First-principles data

compound	symmetry	system	method	remark	result
am-InGaZnO4 with a surface OH concentration of 6.9 per nm²	-	Cl atom (bonded to Zn; accepting 2 H bonds from O) of intact adsorbed ZnCl2, at a coverage of 0.86/nm²	PBEsol ΔSCF on r2SCAN+rVV10 geometries	not checked against measurements; one small patch, and a learned potential made the glass; the surface is metastable, as it has a lower form; a bond of the surface opens	chemical shift ΔEb of the chlorine 2p3/2 binding energy relative to chlorine bonded to zinc in ZnCl2 vapour -2.49 eV
amorphous Si4O5N2	-	one Cl2 molecule, at one cell's bottleneck, in a ring of 6 Si, 1 N and 5 O atoms, centred 1.95 Å from the nearest atom of the undisturbed glass, closest contact Cl to O 2.65 Å	r2SCAN+rVV10	a learned potential made the glass; for the intact gas, which may also react with the glass	diffusion jump length λ 8.6 angstrom; maximum host-atom displacement between the endpoints of the migration step 0.2 angstrom; Em of that single hop from its higher-energy site (coarser settings) 2.11 eV; ΔE‡ for that one hop from the deeper to the shallower site (coarser settings) 3.02 eV
RhSi	Pnma	randomly placed interstitial O atoms, 6.0 per 100 lattice sites	DFT (PBEsol)	many defects may have changed form on relaxing	minimum O–O nearest-neighbor distance 2.50 angstrom; minimum O–Rh nearest-neighbor distance 1.97 angstrom; minimum O–Si nearest-neighbor distance 1.67 angstrom; minimum Rh–Rh nearest-neighbor distance 2.63 angstrom; minimum Rh–Si nearest-neighbor distance 2.24 angstrom; minimum Si–Si nearest-neighbor distance 2.53 angstrom
α-Al2O3	R-3c	Zn interstitial (Zn_i)	DD-RSH-CAM	a lower state may be missing; this method missed its lab check	highest stable defect charge state 2 e; lowest thermodynamically stable charge state -4 e
reaction Ta(N(CH3)2)2(NH)* → Ta(N(CH3)2)2N* + H* on N-terminated ε-TaN(10-11)	-	-	rev-vdW-DF2	this method missed its lab check	ETS − EIS, with the adsorbed reactant as initial state 0.88 eV
the reaction CCHCHCCHC* → CHCCHCHC* + C* on Rh(111)	-	-	RPBE//rev-vdW-DF2	-	ETS − EIS, with the adsorbed reactant as initial state 1.16 eV
Si	-	complex of Zn at a substitutional site and the Fe interstitial (Zn_Si–Fe_i), charge -1, spin 3/2, about C3v symmetry, nucleus: Si with 4 Si at 2.35 to 2.36 Å, 4.61 Å from the atom with the most spin, mean of 3 alike	PBEsol on HSE06 geometries	the isotropic part lacks core polarization	²⁹Si isotropic hyperfine coupling constant -0.10 MHz; anisotropic HF interaction constant b for ²⁹Si (defined by A∥ = a + 2b) -0.42 MHz
extra H atom at an interstitial site near the amorphous Al2O3/amorphous InGa3Zn2O8 interface	-	within amorphous InGa3Zn2O8, 3.0 Å off interface 2, attached to 1 O in charge state q = +1, to 1 Ga and 1 In in charge state q = -1	hybrid DFT (HSE06)	one site in one model; a metastable level; the glass itself may hold the carrier; not converged with the cell's size; this method missed its lab check; includes rebonding	energy of the vertical 0 → -1 charge transition level measured from the valence band edge of amorphous InGa3Zn2O8 1.58 eV; ionic relaxation energy in charge state -1 after a vertical transition from charge state 0 0.96 eV; configuration coordinate displacement ΔQ for the 0/-1 transition 4.6 amu^½ Å
Si0.5Ge0.5(100)-(2×1) with the dangling bond of every dimer atom saturated by one H	-	N atom (in C2H6N; bonded to 2 C, and to Si of the surface) of reacted Sn(NMe2)4 (split into C6H18N3Sn (on Ge) and C2H6N (on Si)), at a coverage of 0.82/nm²	PBEsol ΔSCF on r2SCAN+rVV10 geometries	its lab check passed, but had no case like this; one random arrangement of the alloy; other products may be lower	N 1s BE (vs. E_vac of the adsorbate-free surface, one-point calibration to experiment) 402.89 eV
reaction Ni(tmeda)Cl2* + SiI3* → Ni(tmeda)Cl* + SiClI3* on Si-terminated NiSi2(111)	-	tmeda: tetramethylethylenediamine	r2SCAN+rVV10//rev-vdW-DF2	this method puts whole depositions too far uphill	ΔE of reaction with adsorbates at infinite separation -0.24 eV
N on O's site in amorphous In-Zn oxide (In:Zn = 1:3)	-	charge -1, as a nitride ion, with N bonded to Zn at 1.89 Å, Zn at 1.92 Å, Zn at 2.04 Å, In at 2.12 Å	DFT (r2SCAN)	a learned potential made the glass	highest harmonic vibrational frequency of the defect atoms (host fixed) 670 1/cm; Bader effective charge of that N -1.49 e
PSG with a 1:8 P:Si atomic ratio (modeled as Si32P4O74)	-	reaction Si-O + HF → Si-F + H-O of one molecule with one Si-O bond, at one Si–O–Si linkage of 156°, 1.63 Å breaking bond selected for a low-energy final state, target Si bonded to 4 O, leaving O to 2 Si	r2SCAN on r2SCAN+rVV10 geometries	the same calculation in r2SCAN+rVV10 missed its lab check on reaction energies; the glass is a bond-switching model	reaction energy relative to the gas-phase molecule and the pristine glass (negative = exothermic) -0.83 eV
Al3 Sc1	Pm-3m	free-standing (111) nanofilm (thickness 0.71 nm), slab of 3 atomic layers, ordered O adlayer (3.5 atoms/nm²) on the top surface	DFT (r2SCAN)	this method missed its lab check on elements' work functions	WF (avg. of top and bottom faces) 4.29 eV
gaseous MnH(CO)2	-	name: dicarbonylhydridomanganese	B2GP-PLYP-D3(BJ)//ωB97X-D3(BJ)	not checked against measurements; spin-contaminated	negative-ion vertical detachment energy 1.71 eV
Cl in place of one Al atom 5.5 Å below the Al-terminated γ-TiAl(110) surface	-	indices of the four-atom cell	rev-vdW-DF2	-	height h of Cl above the top atoms of the bare surface -5.49 angstrom; off-site displacement of Cl 0.74 angstrom; nearest Cl–Ti separation 2.44 angstrom; nearest Cl–Al separation 2.96 angstrom; QTAIM charge of Cl -0.99 e; maximum displacement of the host atoms 0.13 angstrom
amorphous mixed oxide of indium, gallium and zinc in the atomic proportions 2:1:2	-	O atom (bonded to 1 In, 1 Ga and 1 Zn at 1.81 to 2.08 Å), quenched sample no. 2, free of defects	LAK on r2SCAN geometries	such values missed their lab check; a learned potential made the glass	nuclear quadrupole coupling constant C_Q of ¹⁷O 3.73 MHz
a-Si3N4 with 4.3 NH2/nm² and 4.3 NH/nm²	-	surface Si atom (bonded to 3 N, and to C of the adsorbate; 1.3 Å below the adsorbate-free surface's top heavy atom) beside reacted InMe3 (split into C2H6In (on N) and CH3 (on Si)), at a coverage of 0.86/nm²	r2SCAN ΔSCF on r2SCAN+rVV10 geometries	its lab check passed, but had no case like this; one small patch, and a learned potential made the glass; the surface is metastable, as it has a lower form; other products may be lower	Si 2p3/2 BE (vs. E_vac of the adsorbate-free surface, one-point calibration to experiment) 105.25 eV; Si 2p3/2 chemical shift referenced to the substrate's own Si 2p3/2 line 0.01 eV; initial-state part of BE(Si 2p3/2) − BE(substrate Si 2p3/2) -0.26 eV; ΔBE_final(Si 2p3/2) vs. substrate peak 0.27 eV
gas-phase reaction Ta(NtBu)Me3 → Ta(NtBu)Me2 + Me	-	-	a collision-limit estimate on CCSD(T)//PBE0-D3(BJ)	not checked against measurements	log10 k∞ (s⁻¹), upper bound, 200 °C -18.5; log10 k∞ (s⁻¹), upper bound, 300 °C -12.0; log10 k∞ (s⁻¹), upper bound, 400 °C -7.5
SiClF3(ads) → SiClF2(ads) + F(ads) on Si-terminated IrSi(011) (axes b < a < c)	-	-	rev-vdW-DF2	this method missed its lab check	ETS − EIS, with the adsorbed reactant as initial state 0.65 eV; energy of the activated complex relative to the reactant in the gas phase 0.35 eV
gas-phase reaction ZrMe(NMe2)3 → Zr(NMe2)3 + Me	-	-	a collision-limit estimate on ωB97M(2)//PBE0-D3(BJ)	not checked against measurements	log10 k∞ (s⁻¹), upper bound, 200 °C -16.3; log10 k∞ (s⁻¹), upper bound, 300 °C -10.3; log10 k∞ (s⁻¹), upper bound, 400 °C -6.1
gas-phase dissociative electron attachment e⁻ + HfCp(NMe2)2 → Hf(NMe2)2 + Cp⁻	-	-	r2SCAN-D4//ωB97X-D3(BJ)	not checked against measurements	reaction threshold energy from thermochemistry at 0 K 2.70 eV
SiH(NH2)2(SiH3) + H2O reaction yielding SiH(OH)(NH2)2 + SiH4 in water	-	undissociated species, c = 1 mol/L, pure H2O as implicit solvent only	ωB97M-V/SMD//B3LYP-D4	checked against only a few measurements	Gibbs free energy of reaction at 25 °C -126.0 kJ mol⁻¹; reaction energy (electronic, no ZPE or thermal corrections) -112.8 kJ mol⁻¹
amorphous mixed oxide of indium, gallium and zinc in the atomic proportions 4:2:3	-	O atom (bonded to 2 In and 2 Zn at 1.97 to 2.18 Å), quenched sample no. 6, free of defects	DFT (r2SCAN)	such values missed their lab check; a learned potential made the glass	nuclear quadrupole coupling constant C_Q of ¹⁷O 2.31 MHz; EFG asymmetry parameter η 0.71
gaseous Nb(NtBu)Cl3⁻	-	doublet, anion of: (tert-butylimido)trichloroniobium	ωB97X-D3(BJ)	-	zero-point vibrational energy (ZPVE) 3.531 eV